{"compound": "InGa2AsP2", "space_group": "Imm2", "method": "r2SCAN+rVV10", "volume [Å³/atom]": 22.6}
{"compound": "RbBr2Cl", "space_group": "R3m", "method": "r2SCAN with independent particles and HSE06's gap", "electronic permittivity by independent particles": 3.81, "spread of the onset of absorption between polarisations [eV]": 0.01, "absorption coefficient at 589 nm [per μm]": 0.00}
{"compound": "Y6RuGa", "space_group": "P21/m", "method": "r²SCAN", "formation energy [eV/atom]": -0.33}
{"compound": "YAu2Sn", "space_group": "Fm-3m", "method": "GGA-PBE", "density [g/cm³]": 11.38, "energy above competing phases [meV/atom]": 15, "cohesive energy [eV/atom]": 4.06, "states at Fermi level [per eV per atom]": 0.34}
{"compound": "CaB4O7", "space_group": "R-3", "method": "HSE", "calculated band gap [eV]": 7.01}
{"compound": "SrPuCl4", "space_group": "C2/c", "method": "LDA", "depth of absorption at 30.4 nm by TDDFT [nm]": 39.3, "depth of absorption at 58.4 nm by TDDFT [nm]": 11.0, "reflectance at 30.4 nm by TDDFT [%]": 0.73, "reflectance at 58.4 nm by TDDFT [%]": 5.1, "depth of absorption at 30.4 nm over that at 58.4 nm": 3.6}
{"compound": "Ca2RuH4", "space_group": "I4/mmm", "system": "temperature: 600, bands: hse06, doping: 21", "method": "r2SCAN's bands fitted to HSE06's (with spin-orbit coupling)", "band gap of the bands used, in HSE06 with spin-orbit coupling, negative for an overlap [eV]": 0.23}
{"compound": "platinum digermanide", "space_group": "Fm-3m", "method": "r²SCAN", "density [g/cm³]": 10.38, "cohesive energy [eV/atom]": 4.75, "states at Fermi level [per eV per atom]": 0.368}